Task: estimate the r²SCAN+rVV10//rev-vdW-DF2 result for the reaction CH3CH(CH3)OH* → CH3C(CH3)OH* + H* on Rh(111) precovered with 1.9 (MeCp) per nm² (1.57 nm² cell) (remark: the same calculation in rev-vdW-DF2 missed its lab check on clean surfaces' barriers; the slab's lower magnetic state isn't used; it binds differently on the clean surface; the clean surface's cell may differ in width).
Answer: ΔΔE_TS (covered − clean, each vs. gas phase) 0.21 eV

Task: estimate the DD-RSH-CAM result for Pb_Ta in ferroelectric TaLiO₃ in R3c, #161 (remark: this method missed its lab check).
Answer: highest stable charge state 3 e and minimum stable charge state -3 e

Task: estimate the HSE06 result for Rh_Ga in beta-Ga₂O₃ in C2/m, #12 (charge +1, spin 1/2, on the Ga site with 6 O at a mean 2.00 Å, about Cs symmetry, nucleus: Ga with 6 O at 1.92 to 2.13 Å, 3.12 Å from the atom with the most spin, mean of 2 alike) (remark: the isotropic part lacks core polarization).
Answer: smallest-magnitude principal value of the ⁶⁹Ga hyperfine tensor 10.8 MHz, gallium-69 hyperfine parameter along the principal axis of second-strongest coupling 11.1 MHz and principal value of A(⁶⁹Ga) with the greatest magnitude 14.2 MHz

Q: What does r²SCAN+rVV10 give for the reaction PH3(g) → PH2* + H* (dissociative adsorption; PH2 goes to the Al rest atom and H to the Al adatom) at an adatom and the nearest rest atom (bare Al and bare Al) on clean 2×2-reconstructed AlN(0001) with aluminum adatoms (A_cell = 1.00 nm²)?
A: The ZPE contribution to E_a (from the adsorbed state) is -0.13 eV, the zero-point energy correction to the transition-state energy relative to the separated reactants is -0.03 eV and the vibrational zero-point contribution to the adsorption energy ΔE_ads in the pre-reaction complex is 0.11 eV.

Task: estimate the HSE06 ΔSCF on r²SCAN+rVV10 geometries result for a surface As atom (bonded to 3 Ga, and to Si of the adsorbate; 0.4 Å below the adsorbate-free surface's top heavy atom) beside reacted SiHCl3 (split into Cl2HSi (on As) and Cl (on Ga)) on bare (110) face of GaAs (surface concentration Γ = 0.74 nm⁻²) (remark: its lab check passed, but had no case like this; its calibration, in a metal, may not carry over; other products may be lower).
Answer: E_B(As 3d5/2) (adsorbate-free surface E_vac = 0, calibrated to one experimental line) 46.27 eV

Q: What does r2SCAN give for 4H-SiC (P63mc) with Pb on 2.78% of the C sites (1.3×10²¹ cm⁻³) (periodic array of neutral dopants, site beside 4 Si (hexagonal), at the undoped r2SCAN lattice, site symmetry 3m, no spin-orbit coupling) (remark: not checked against measurements; another form is close in energy, and other methods may prefer it)?
A: The host-band free-carrier count per dopant is 0.00.

Task: estimate the G0W0@ωB97X-D3(BJ)//ωB97X-D3(BJ) result for gaseous W(NH3) (name: amminetungsten) (remark: not checked against measurements).
Answer: negative of the energy of occupied level 7 relative to vacuum, counted from the highest, degenerate levels grouped 29.6 eV

Task: estimate the LC-ωPBE-D3(BJ)/SMD//B3LYP-D4 result for the aqueous PAA + HF oxidation of the Si–Ge bond of Si(GeH₃)₂(OH)–GeH₃, a SiGe cluster model (3 extra waters included explicitly, relative to the preassociated etchant at 1 M, multistep oxidation path) (remark: this method missed its lab check; ωB97M-V's barriers for Ge and SiGe are far above those from measured etch rates).
Answer: Gibbs free energy barrier at 25 °C (largest rise from the reactants or any preceding minimum) 100.6 kJ/mol and log₁₀(k_TST/s⁻¹) per bond (25 °C, [preassociated etchant] = 1 M) -4.8

Task: estimate the ωB97M-V/SMD//B3LYP-D4 result for the first transition state in the aqueous cleavage of the Si-O bond of Si(OH)3-OC(O)CH3 (a cluster model of deposited SiO2) by HF (3 further explicit waters, etchant at 1 mol/L, associative path; at this point: Si-F forms and 2 H transfers).
Answer: Si-O Wiberg bond order (bond to the leaving group) 0.56, intrinsic atomic orbital partial charge on the central silicon atom 1.92 e, IAO charge q(O) of the leaving atom -0.68 e and Wiberg bond order (WBO) of the forming silicon–fluorine bond 0.18

Q: What does r²SCAN+rVV10 on rescaled rev-vdW-DF2 geometries give for Ta in place of one Al atom 2.9 Å below the Al-terminated NiAl(100) surface (remark: the same calculation in rev-vdW-DF2 missed its lab check on pure metals)?
A: The seg. energy (ref. like site at depth 5.7 Å, negative favors this site) is -0.20 eV.

Task: estimate the ωB97M-V//ωB97X-D3(BJ) result for the gas-phase dissociation Ge(NH2)(dmamp)⁺ → Ge(dmamp) + NH2⁺ (dmamp: 1-dimethylamino-2-methyl-2-propoxo) (remark: not checked against measurements).
Answer: ΔE of dissociation at 0 K 7.54 eV

Task: estimate the harmonic transition-state theory on r²SCAN+rVV10//rev-vdW-DF2 result for the reaction Ru(cod)(CO)3* → Ru(cod)(CO)2* + CO* on Ru(0001) precovered with 7.5 NH per nm² (1.59 nm² cell, cod: 1,5-cyclooctadiene) (remark: the same calculation in rev-vdW-DF2 missed its lab check on clean surfaces' barriers; the layer has a lower arrangement that the search missed; may be too fast, as any rise to the separated fragments isn't counted).
Answer: log10 of the unblocked reaction probability per gas-surface encounter at 300 °C (no blocking by the layer) 0.0

Q: What does r²SCAN on HSE06 geometries give for Zr_Al–Hf_Al in alpha-Al₂O₃ (charge +1, spin 1/2, about C3 symmetry, nucleus: Al with 6 O at 1.81 to 2.01 Å, 3.65 Å from the atom with the most spin, mean of 3 alike) (remark: the isotropic part lacks core polarization)?
A: The ²⁷Al isotropic hyperfine coupling constant is 3.47 MHz and the ²⁷Al anisotropic hyperfine constant b (A∥ = a + 2b) is 0.38 MHz.

Task: estimate the PBEsol result for (Mg, Sn)-codoped GaN in the rocksalt structure (4.17% and 4.17% of cation sites, respectively) (zero stress, one Ga₄₄Mg₂Sn₂N₄₈ special quasirandom structure (SQS)) (remark: the same calculation in r2SCAN+rVV10 missed its lab check).
Answer: E − E_wz 779.4 meV per formula unit

Q: What does r2SCAN give for a Zn atom (with a share of the trapped electrons; neighbours O at 2.01, 2.05 and 2.17 Å; nearest metal In at 2.77 Å; 4.71 Å from the defect) at interstitial H (charge -1; as a hydroxyl; nearest metals Zn at 2.2 Å, In at 2.4 Å, In at 2.6 Å, Zn at 2.7 Å and Zn at 2.8 Å) in amorphous In-Ga-Zn oxide (In:Ga:Zn = 2:1:3) (remark: a learned potential made the glass; it may ionize in a larger cell; metals trap two of the electrons, and in HSE06 such forms are almost never as stable as charge +1)?
A: The Δn_s in the atomic sphere relative to the same atom without the defect is 0.07.

Q: What does r²SCAN-D4//ωB97X-D3(BJ) give for the gas-phase dissociation TeCl(NHtBu) → TeCl + NHtBu (remark: not checked against measurements)?
A: The bond dissociation energy at 0 K is 2.10 eV.